First-principles data

1. FeRhPtAl [Pmmm], +3% uniaxial strain along [010], other dimensions held: PBEsol net spin moment 0.95 μ_B/atom
2. Sr2TiRuO6 [P4/mmm], +0.8% biaxial strain in the (001) plane: r2SCAN (remark: doubtful) net spin moment 0.20 μ_B/atom